First-principles data

| Formula | Space group | System | Theory | Remark | Result |
|---|---|---|---|---|---|
| 3C-CSi | F-43m | Si-site Au, 3C polytype, charge 0, spin 3/2, about Td symmetry, nucleus: Si with 4 C at 1.88 to 1.89 Å, 5.34 Å from the atom with the most spin, mean of 12 alike | PBEsol on HSE06 geometries | - | atomic spin population (Voronoi partitioning) 0.001 electrons |
| perovskite-type CaTiO3/CaHfO3 superlattice with (001) interfaces | - | 1 and 1 cation planes in turn, stress-free, space group P21, pseudocubic axes a ≤ b | r2SCAN+rVV10 | not checked against measurements; the cell is polar, so this may be a frozen ferroelectric's response | ionic polarisation using formal charges 6.0 μC/cm2 |
| ligand-exchange intermediate for VCl4(g) + AlH(CH3)2(g) → VHCl3(g) + Al(CH3)2Cl(g) | - | doublet, with both the old and the new bonds | PBE0-D3(BJ)//ωB97X-D3(BJ) | not checked against measurements | enthalpy at 298 K with respect to the infinitely separated reactants -103.1 kJ mol⁻¹ |
| hydroxylated monoclinic HfO2(-111), with 2.3 terminal OH and 2.3 bridging OH per nm² | - | C atom (bonded to 3 H and Si; one of 6 alike) of intact adsorbed SiMe3(NHSiMe3), coverage 0.76 per nm² | HSE06 ΔSCF on r2SCAN+rVV10 geometries | not checked against measurements | core-level C 1s binding-energy shift (relative to C bonded to 3 H and Si in gaseous SiMe3(NHSiMe3)) -0.28 eV |
| non-crystalline Ga2O3 | - | Ga atom (bonded to 4 O; 3.94 Å from the defect) at an O vacancy (charge 0; the missing O was bonded to 3 Ga; nearest metals Ga at 1.6 Å, Ga at 1.6 Å, Ga at 2.7 Å, Ga at 3.1 Å and Ga at 3.6 Å) | r2SCAN | not checked against measurements; a learned potential made the glass; with the core hole its sign may differ | initial-state contribution to the Ga 1s binding energy shift from the average over Ga atoms in the defect-free film -0.01 eV; Ga 1s BE shift (initial state only, same atom, defective minus pristine) -0.31 eV |
| cubic diamond (C) | - | substitutional B impurity complexed with a substitutional O impurity, charge -2, spin 1/2, about C1 symmetry, nucleus: O with 1 C at 1.34 Å and 1 B at 1.44 Å, part of the defect, 1.99 Å from the atom with the most spin | r2SCAN on HSE06 geometries | in a test radical the isotropic part was over 25% off the all-electron value | Fermi contact hyperfine coupling a_iso of ¹⁷O -108 MHz; ¹⁷O anisotropic HFCC A_aniso (A∥ = A_iso + 2A_aniso) -17.9 MHz |
| Ni3Si | Pm-3m | Cu on Si's site, rich limits set by the pure elements or spontaneous vacancies, ignoring other compounds | RPBE on r2SCAN geometries | not checked against measurements | solution energy of Cu under Ni-rich conditions, relative to bulk Cu 0.42 eV; solution energy of Cu under Si-rich conditions, relative to bulk Cu 2.12 eV |
| gas-phase conversion of SnCl2I2 to SnClI3 via protonolysis by HI with release of HCl | - | - | ωB97X-D3(BJ) | - | Δ_rS(298 K, 1 bar) -8.9 J/(mol K); ZPE correction to ΔH_rxn 2.1 kJ mol⁻¹ |
| hydroxylated (101) face of α-cristobalite SiO2 with 4.9 OH nm⁻² present as single silanols | - | band of the umbrella of CH3 bonded to Si (3 modes per cell) at the reacting site before the step O-SiMe3* + Si2Cl6 → O-Si(SiCl3)Cl2* + SiMe3Cl (earlier: SiMe3(NMe2) binds at O-H and loses NMe2 as HNMe2; SiCl3 = trichlorosilyl), 1.6 nm² cell | PBEsol | not checked against measurements | out-of-plane IR intensity per cell 21 km/mol |
| cubic Sc2O3 | Ia-3 | Zr on Sc's site next to interstitial H, charge 0, on the Sc site with 6 O at 2.08 to 2.16 Å, atom: O with 1 Zr at 2.07 Å and 3 Sc at 2.10 to 2.17 Å, 2.1 Å from the defect | PBEsol ΔSCF on r2SCAN geometries | such values missed their lab check | O 1s binding energy shift with respect to the pristine bulk 0.32 eV |
| perovskite-type BaTiO3 containing 4 K on Ba sites and 4 Ta on Ti sites per 8 formula units | - | one quasi-random cell, stress-free, space group Cc, pseudocubic axes a ≤ b ≤ c | r2SCAN+rVV10 | this method missed its lab check; the cell is polar, so this may be a frozen ferroelectric's response | soft-mode frequency ω_s in the a direction 105 cm-1; frequency of the soft mode polarized along b 138 cm-1; c-axis soft-mode frequency 138 cm-1; fraction of the a-axis ionic permittivity due to the soft mode 0.28; soft-mode share of the b-axis lattice permittivity 0.15; ratio of the soft-mode dielectric strength to the ionic permittivity along c 0.15 |
| amorphous In-Zn-O with In:Zn = 1:2 | - | O atom (bonded to 1 In and 3 Zn; 2.76 Å from the defect) at interstitial H (charge -1; as H on metal; nearest metals Zn at 1.7 Å, Zn at 1.7 Å, Zn at 2.6 Å, Zn at 2.7 Å and Zn at 2.9 Å) | HSE06 on r2SCAN geometries | such values missed their lab check; a learned potential made the glass; usually not the lowest form at this charge; includes a lasting rearrangement of the glass | nuclear quadrupole coupling constant C_Q of ¹⁷O -3.26 MHz |